DFT results

## near-interface P vacancy in a pseudomorphic In0.5Ga0.5As/InP(001) heterostructure, interface 1, 2.3 Å into InP, 4×In coordination
HSE06 hybrid DFT results
remark: one site in one model
spin-only total magnetic moment of the supercell, charge state +3: 0.00 μ_B
shortest distance between In atoms on opposite sides of the vacancy, charge state +3: 5.10 Å

## Sb replacing Si at a Si dangling bond with two C and one N back bonds near the 4H-SiC(11-20)/nitrided SiO2 interface, 0.7 Å into the 4H-SiC from interface 2
HSE06 hybrid DFT results
remark: one site in one model
spin-only total magnetic moment of the supercell, charge state -1: 1 μ_B
shortest interatomic distance from the Sb atom to a bonded neighbour, N, charge state -1: 2.119 Å
IAO charge of the Sb atom, charge state -1: 0.66 e
Hirshfeld spin population of the most spin-polarized atom, Sb, charge state -1: 0.44 μ_B

## an As vacancy near the interface of Al2O3 on As-terminated In0.5Ga0.5As(001), 6.8 Å into the In0.5Ga0.5As from interface 1, the upper As-terminated (001) face of In0.5Ga0.5As against Al2O3, at a site bonded to 2 Ga + 2 In
HSE06 hybrid DFT results
remark: one site in one model
spin-only total magnetic moment of the supercell, charge state +2: 1 μ_B
shortest distance between In atoms on opposite sides of the vacancy, charge state +2: 3.90 Å
Hirshfeld spin population of the most spin-polarized atom, In, charge state +2: 0.28 μ_B

## one Br atom on free-standing pristine monolayer 1H-WSe2, at the transition state for passing through
HSE06-D3(BJ) on r2SCAN+rVV10 geometries results
remark: bonds of the sheet break open; new bonds form within the sheet
total spin moment M_s: 1 μ_B
magnitude of the largest atomic moment opposing the main one, in its PAW sphere: 0.47 μ_B
magnitude of the largest atomic moment in its PAW sphere: 0.62 μ_B
calculated HOMO–LUMO gap at the Γ point in a periodic sheet of 81 atoms: 0.82 eV

## V_Si near the SiO2/Si(001) interface, model 3, depth 7.6 Å in Si (interface 1), site coordinated by 4 Si
HSE06 hybrid DFT results
remark: one site in one model
spin-only total magnetic moment of the supercell, charge state +2: 0.00 μ_B
shortest distance between Si atoms on opposite sides of the vacancy, charge state +2: 3.12 Å

## Ge dangling bond (backed by two Ge and one Si) with added NH2 near the interface of SiO2 on relaxed Si0.25Ge0.75(001), 0.5 Å from interface 2 on the Si0.25Ge0.75 side
HSE06 hybrid DFT results
remark: one site in one model
spin-only total magnetic moment of the supercell, charge state 0: 0.00 μ_B

## Ga dangling-bond site backed by three N and substituted with Mg, near the interface of Si3N4 on the polar orientations of Al0.25Ga0.75N, interface 1: metal-face Al0.25Ga0.75N(0001)/Si3N4, 0.6 Å into Al0.25Ga0.75N
HSE06 hybrid DFT results
remark: one site in one model; the defect moves or rebonds away from this site
spin-only total magnetic moment of the supercell, charge state -2: 0.00 μ_B
shortest interatomic distance from the Mg atom to a bonded neighbour, N, charge state -2: 2.049 Å
IAO charge of the Mg atom, charge state -2: 1.56 e

## H-adatom-decorated Ru_W in isolated 1L 2H-WS2
HSE06 hybrid DFT results
remark: such sites, shapes and spins missed their lab check
net spin magnetic moment (q = -1): 0.0 μ_B
Ru–S bond length to the nearest neighbor (q = -1): 2.27 Å
Bader charge of Ru for the defect in charge state -1: 0.44 e
H–S bond length to the nearest neighbor (q = -1): 1.36 Å
Δz of H above the outermost atomic plane (q = -1): 1.06 Å
Bader charge of H for the defect in charge state -1: -0.03 e

## interstitial O near the interface of amorphous HfO2 on amorphous In2O3, 2.9 Å into the amorphous In2O3 from interface 2, bonded to 1 Hf + 2 In at charge +1, bonded to 4 In at charge -2
HSE06 hybrid DFT results
remark: one site in one model; the defect moves or rebonds away from this site
spin-only total magnetic moment of the supercell, charge state 0: 0.00 μ_B
shortest interatomic distance from the O atom to a bonded neighbour, In, charge state 0: 2.071 Å
IAO charge of the O atom, charge state 0: -0.80 e

## chlorine interstitial close to the amorphous HfO2/amorphous InGaZn4O7 interface, 3.2 Å into the amorphous InGaZn4O7 from interface 2, bonded to 3 Hf + 1 In + 1 Zn at charge +3, bonded to 2 Zn at charge -1
HSE06 hybrid DFT results
remark: one site in one model; its depth differs with its charge
spin-only total magnetic moment of the supercell, charge state +3: 0.00 μ_B
shortest interatomic distance from the Cl atom to a bonded neighbour, Zn, charge state +3: 2.542 Å
IAO charge of the Cl atom, charge state +3: -0.30 e

## N_O with added H near the a-SiO2/a-InGaZnO4 interface, 3.0 Å into the a-InGaZnO4 from interface 1
HSE06 hybrid DFT results
remark: one site in one model; the passivant doesn't stay bonded at the defect
spin-only total magnetic moment of the supercell, charge state +2: 0.00 μ_B

## Ga dangling bond with three N back-bonds plus an added Br atom near the interface between SiO2 and the polar faces of GaN, SiO2/GaN interface 1, gallium-polar (0001) orientation of the GaN, 0.7 Å into the GaN
HSE06 hybrid DFT results
remark: one site in one model; the passivant doesn't stay bonded at the defect; the defect moves or rebonds away from this site
spin-only total magnetic moment of the supercell, charge state 0: 0.00 μ_B
shortest interatomic distance from the Br atom to a bonded neighbour, Ga, charge state 0: 2.402 Å
IAO charge of the Br atom, charge state 0: -0.02 e

## fluorine interstitial close to the amorphous Al2O3/amorphous InGaZn4O7 interface, z = 5.3 Å into a-Al2O3 (z = 0 at interface 1), nearest bonded atoms 2 Al at q = +1 and 1 Al at q = -1
HSE06 hybrid DFT results
remark: one site in one model
spin-only total magnetic moment of the supercell, charge state 0: 1 μ_B
shortest interatomic distance from the F atom to a bonded neighbour, Al, charge state 0: 1.797 Å
IAO charge of the F atom, charge state 0: -0.48 e
Hirshfeld spin population of the most spin-polarized atom, O, charge state 0: 0.72 μ_B

## O atom in an interstitial position near the boundary between monoclinic HfO2(001) and amorphous SiO2, 2.2 Å into the monoclinic HfO2 from interface 1, bonded to 2 Hf + 1 O at charge +2, bonded to 2 Hf + 1 Si at charge -2
HSE06 hybrid DFT results
remark: one site in one model; its depth differs with its charge
spin-only total magnetic moment of the supercell, charge state +1: 1 μ_B
distance from the O atom to its nearest bonded neighbour, O, charge state +1: 1.298 Å
IAO charge of the O atom, charge state +1: -0.27 e
Hirshfeld spin population of the most spin-polarized atom, O, charge state +1: 0.56 μ_B

## O interstitial near the o-Hf0.5Zr0.5O2(100)/a-Al2O3 interface, 4.7 Å into the orthorhombic Hf0.5Zr0.5O2 from interface 2, bonded to 1 Hf + 2 Zr at charge 0, bonded to 2 Hf + 2 Zr at charge -2
HSE06 hybrid DFT results
remark: one site in one model; the defect moves or rebonds away from this site; its depth differs with its charge
spin-only total magnetic moment of the supercell, charge state -1: 1 μ_B
shortest interatomic distance from the O atom to a bonded neighbour, Zr, charge state -1: 2.146 Å
IAO charge of the O atom, charge state -1: -0.80 e
Hirshfeld spin population of the most spin-polarized atom, O, charge state -1: 0.51 μ_B

## regular Si-Si bond with added OH near the interface of Si4O5N2 on Si(001), 1.0 Å deep in Si, measured from interface 1
HSE06 hybrid DFT results
remark: one site in one model
spin-only total magnetic moment of the supercell, charge state +1: 0.00 μ_B

## interstitial O near the Al2SiO5/GaN(0001) interface, 1.3 Å into the GaN from interface 2, the N face, (000-1), of GaN against Al2SiO5, bonded to 4 Ga at charge +2, bonded to 3 Ga at charge -2
HSE06 hybrid DFT results
remark: one site in one model
spin-only total magnetic moment of the supercell, charge state 0: 0.00 μ_B
shortest interatomic distance from the O atom to a bonded neighbour, N, charge state 0: 1.445 Å
IAO charge of the O atom, charge state 0: -0.47 e

## Au on Si's site with added H near the interface of SiO2 on Si0.75Ge0.25(001) strained to Si, 3.6 Å from interface 1 on the Si0.75Ge0.25 side
HSE06 hybrid DFT results
remark: one site in one model
spin-only total magnetic moment of the supercell, charge state -1: 1 μ_B
Hirshfeld spin population of the most spin-polarized atom, Ge, charge state -1: 0.20 μ_B

## interstitial H in the near-interface region of the Al2O3/As-terminated GaAs(001) system, 8.8 Å into the GaAs from interface 1, the upper As-terminated (001) face of GaAs against Al2O3, bonded to 1 As + 1 Ga at charge +1, bonded to 1 Ga at charge -1
HSE06 hybrid DFT results
remark: one site in one model
spin-only total magnetic moment of the supercell, charge state +1: 0.00 μ_B
shortest interatomic distance from the H atom to a bonded neighbour, As, charge state +1: 1.526 Å
IAO charge of the H atom, charge state +1: -0.05 e

## C on O's site with added H near the interface of amorphous SiO2 on β-Ga2O3(-201), interface 1, 3.2 Å deep in β-Ga2O3
HSE06 hybrid DFT results
remark: one site in one model
spin-only total magnetic moment of the supercell, charge state +3: 0.00 μ_B

## Ga dangling bond (backed by three N) with added OH near the interface of HfO2 on GaN(0001), HfO2/GaN interface 1, gallium-polar (0001) orientation of the GaN, 0.7 Å into the GaN
HSE06 hybrid DFT results
remark: one site in one model; the passivant also bonds to other atoms; its depth differs with its charge
spin-only total magnetic moment of the supercell, charge state 0: 0.00 μ_B

## V_N near the interfaces of Si3N4 on polar-terminated GaN, N-face (000-1) GaN/a-Si3N4 interface 2, site 2.2 Å into the Si3N4, bonded to 3 Si
HSE06 hybrid DFT results
remark: one site in one model
spin-only total magnetic moment of the supercell, charge state -1: 0.00 μ_B
shortest distance between Si atoms on opposite sides of the vacancy, charge state -1: 2.62 Å

## interstitial Ga near the interface of amorphous Al2O3 on amorphous InGa3Zn2O8, 1.3 Å into the amorphous InGa3Zn2O8 from interface 1, bonded to 4 O at charge +3, bonded to 1 Ga + 3 O at charge +1
HSE06 hybrid DFT results
remark: one site in one model; the defect moves or rebonds away from this site
spin-only total magnetic moment of the supercell, charge state +3: 0.00 μ_B
shortest interatomic distance from the Ga atom to a bonded neighbour, O, charge state +3: 1.808 Å
IAO charge of the Ga atom, charge state +3: 1.17 e

## Zn on Hf's site near the interface of amorphous HfO2 on amorphous InGaZnO4, 5.5 Å into the amorphous HfO2 from interface 2, at a site bonded to 7 O
HSE06 hybrid DFT results
remark: one site in one model
spin-only total magnetic moment of the supercell, charge state -2: 0.00 μ_B
shortest interatomic distance from the Zn atom to a bonded neighbour, O, charge state -2: 1.937 Å
IAO charge of the Zn atom, charge state -2: 1.54 e